Computed values

Q: What does r2SCAN+rVV10 give for bis(ethylcyclopentadienyl)ruthenium adsorbed on F-terminated TiN(111) (a full F monolayer on the sites of the next N layer) (in-plane cell area 0.93 nm²) (remark: not checked against measurements)?
A: The energy change on adsorption of the intact molecule (negative if bound) is -0.76 eV.